Calculated properties

LDA run on hexagonal ferrous telluride, uniaxially strained by +1% along [0001] (remark: doubtful) finished: strain energy Es = 1.018 meV atom⁻¹, σ (uniaxial, tension positive) = 1.450 GPa
PBE run on ordered In0.5Ga0.5Se, two-dimensional crystal, -0.75% in-plane biaxial strain finished: strain energy Es = 0.856 meV atom⁻¹, average in-plane stress σ2D (+ tensile, − compressive) = -0.558 N/m
MACE-MPA-0 (machine-learned potential) run on In2Ga2N3As [Pmm2, orthorhombic], (100) biaxial strain, ε = +1.5% finished: strain energy Es = 3.678 meV atom⁻¹, average in-plane stress (tensile positive) = 2.394 GPa
PET-MAD-S 1.6 (machine-learned potential) run on SiGe3O8 [C2], -0.8% biaxial strain in the (010) plane finished: strain energy Es = 0.248 meV atom⁻¹, average in-plane stress (tensile positive) = -0.352 GPa
PET-OMat-S (machine-learned potential) run on LuAuGe [P6_3mc, hexagonal], uniaxially strained by +0.75% along [11-20] finished: strain energy Es = 0.345 meV atom⁻¹, σ (uniaxial, tension positive) = 0.736 GPa
vdW-DF-cx run on Ag5CuSn6 [P-3m1], -0.5% biaxial strain in the (0001) plane (remark: doubtful) finished: strain energy Es = 0.451 meV atom⁻¹
PET-OMat-S (machine-learned potential) run on CoPd2Au2Cu [Pm, monoclinic], (001) biaxial strain, ε = +2% finished: strain energy Es = 7.781 meV atom⁻¹, average in-plane stress (tensile positive) = 3.899 GPa
PBEsol run on ordered In0.5Al0.5Bi [R3m, rhombohedral], +1.6% equibiaxial strain in (0001), other strain components zero finished: strain energy Es = 4.639 meV atom⁻¹, average in-plane stress (tensile positive) = 1.400 GPa
PET-OMat-S (machine-learned potential) run on Mn3Co4 [R-3m], -3% biaxial strain in the (0001) plane, other dimensions held finished: strain energy Es = 44.49 meV atom⁻¹, average in-plane stress (tensile positive) = -26.66 GPa
GFN1-xTB (tight binding) run on ordered Ge0.75Si0.25 [R-3m, rhombohedral], +3% shear deformation between [11-20] and [1-100] finished: strain energy Es = 2.599 meV atom⁻¹, shear stress = 1.168 GPa
MACE-MPA-0 (machine-learned potential) run on BaCaHfTiO6 [I-4], -4.5% biaxial strain in the (001) plane finished: strain energy Es = 50.34 meV atom⁻¹, average in-plane stress (tensile positive) = -14.23 GPa
PET-OMAD-S+D3(BJ) (machine-learned potential) run on ordered W0.25Mo0.75SSe [Pm, monoclinic], (001) biaxial strain, ε = -2% finished: strain energy Es = 12.05 meV atom⁻¹, average in-plane stress (tensile positive) = -5.657 GPa
r2SCAN run on K2SeBr6 [Fm-3m], +1% uniaxial strain along [110], other dimensions held finished: strain energy Es = 0.190 meV atom⁻¹, σ (uniaxial, tension positive) = 0.252 GPa
PBE run on La2AuZn [P4/mmm, tetragonal], (001) biaxial strain, ε = +2.4% (remark: doubtful) finished: strain energy Es = 7.254 meV atom⁻¹
PET-OMat-S (machine-learned potential) run on PdCrO2 [C2/m, monoclinic], uniaxially strained by +3% along [010] (remark: doubtful: it relaxed to a cell whose proportions differ from the given one's by over 8%) finished: strain energy Es = 5.740 meV atom⁻¹, σ (uniaxial, tension positive) = 5.141 GPa
MACE-MPA-0 (machine-learned potential) run on ordered In0.5Al0.5P [P-4m2, tetragonal], uniaxially strained by -2% along [001] finished: strain energy Es = 2.069 meV atom⁻¹, σ (uniaxial, tension positive) = -1.384 GPa
PBEsol run on wurtzite cadmium(II) telluride [P6_3mc, hexagonal], (0001) biaxial strain, ε = -0.5% finished: strain energy Es = 0.521 meV atom⁻¹, average in-plane stress (tensile positive) = -0.373 GPa
PBE+D3 run on wurtzite MgO [P63mc], +0.75% biaxial strain in the (0001) plane finished: strain energy Es = 0.462 meV atom⁻¹, average in-plane stress (tensile positive) = 0.660 GPa
PET-OMAD-S (machine-learned potential) run on GaSbSe3, sheet, +3% biaxial strain in its plane finished: strain energy Es = 14.27 meV atom⁻¹, average in-plane stress σ2D (+ tensile, − compressive) = 3.468 N/m
PET-OMat-S (machine-learned potential) run on Sn2GePb5 [P3m1, trigonal], uniaxially strained by -1.5% along [0001] finished: strain energy Es = 1.290 meV atom⁻¹, σ (uniaxial, tension positive) = -0.705 GPa
PET-OMat-S (machine-learned potential) run on Rb4Au7Sn2 [R-3m, rhombohedral], uniaxially strained by +1.5% along [0001] finished: strain energy Es = 0.989 meV atom⁻¹, σ (uniaxial, tension positive) = 0.656 GPa
PBEsol run on w-indium mononitride, (11-20) biaxial strain, ε = -1% finished: strain energy Es = 2.179 meV atom⁻¹, average in-plane stress (tensile positive) = -2.127 GPa
PET-OMat-S (machine-learned potential) run on ordered SrHf0.5Ti0.5O3 [P4/mmm, tetragonal], uniaxially strained by +1% along [100] finished: strain energy Es = 1.030 meV atom⁻¹, σ (uniaxial, tension positive) = 2.460 GPa
PBEsol run on ordered Hg0.5Zn0.5Se [P3m1, trigonal], +3% shear deformation between [11-20] and [1-100] finished: strain energy Es = 1.161 meV atom⁻¹, shear stress = 0.502 GPa